Task: estimate the TASK result for PbCd2SSe2 (Cm) (remark: doubtful).
Answer: direction-averaged hole mass m<sub>h</sub> (harmonic mean) 1.101 mₑ

Q: What does PBEsol give for Pb3Be2S5 (I4/mmm)?
A: The cell volume per atom is 21.6 Å³/atom.

Task: estimate the N12 result for hexagonal SnTi<sub>2</sub> (#194) (under biaxial strain of -1.2% in the (10-10) plane).
Answer: DOS near E<sub>F</sub> (about ±0.2 eV) 0.621 states/eV per atom, E<sub>strain</sub> 4.719 meV atom⁻¹ and average in-plane stress (σ<sub>xx</sub> + σ<sub>yy</sub>)/2 (tensile > 0) -3.239 GPa

Q: What does PET-OMat-S (machine-learned potential) give for Zn3GeS2Se2 (Cmmm)?
A: The cell volume per atom is 18.8 Å³/atom.

Task: estimate the LDA result for monoclinic Cu<sub>2</sub>Si<sub>2</sub>Zn (#12).
Answer: DOS near E<sub>F</sub> (about ±0.2 eV) 0.292 states/eV per atom

Q: What does LC-ωPBE give for stannite-type CuInMn<sub>2</sub>Se<sub>4</sub> (uniaxially strained by +1% along [110])?
A: The calculated minimum direct energy gap is 6.426 eV and the maximum local spin moment is 4.536 μ_B.

Task: estimate the PET-OMAD-S (machine-learned potential) result for monoclinic Ca<sub>4</sub>HfO<sub>8</sub>Pt (#10) (under biaxial strain of -1.5% in the (010) plane).
Answer: E<sub>strain</sub> 4.744 meV atom⁻¹ and average in-plane stress (σ<sub>xx</sub> + σ<sub>yy</sub>)/2 (tensile > 0) -4.074 GPa

Task: estimate the HSE06 result for orthorhombic Ca<sub>2</sub>HgPt<sub>2</sub> (#71).
Answer: lowest optical-branch frequency at the BZ center (negative for an imaginary mode) 55.70 cm⁻¹

Task: estimate the HSE06 result for orthorhombic CuNbPd<sub>6</sub> (#38) (under biaxial strain of +3% in the (010) plane, other dimensions fixed).
Answer: DOS near E<sub>F</sub> (about ±0.4 eV) 0.460 states/eV per atom, E<sub>strain</sub> 30.15 meV atom⁻¹ and average in-plane stress (σ<sub>xx</sub> + σ<sub>yy</sub>)/2 (tensile > 0) 10.01 GPa

Q: What does v2-sregTM give for tetragonal As<sub>2</sub>Na<sub>2</sub>OSc<sub>2</sub> (#139)?
A: The calculated E<sub>g</sub> is 0.00 eV.

Q: What does r2SCAN-L give for ScMo2AlIn3 (Cm) (remark: doubtful: it includes the strain energy of another functional's geometry)?
A: The configurational energy (Fmm2 ordering taken as zero) is 1.092 meV atom⁻¹.

Q: What does MACE-MPA-0 (machine-learned potential) give for Mn6NiBi2 (P-62m) (-2% biaxial strain in the (10-10) plane)?
A: The cell volume per atom is 16.9 Å³/atom.

Q: What does r2SCAN+D3(BJ) give for triclinic C<sub>14</sub>H<sub>4</sub>S<sub>12</sub> (#2) (uniaxially strained by +3% along [010]) (remark: doubtful: the cells may differ in a second way, such as a distortion that only some of them made, so their differences needn't come from the stated change)?
A: The CBM effective mass is 2.46 mₑ.

Task: estimate the PET-OMAD-S+D3(BJ) (machine-learned potential) result for chalcopyrite InLiTe<sub>2</sub> (#122).
Answer: E<sub>form</sub> -0.52 eV atom⁻¹

Q: What does PBEsol give for BaCa3Sn2Sb4 (C2)?
A: The cell volume per atom is 30.1 Å³/atom.

Task: estimate the LDA result for monoclinic Ba<sub>2</sub>MoO<sub>6</sub>Pb (#12).
Answer: calculated E<sub>g</sub> 1.30 eV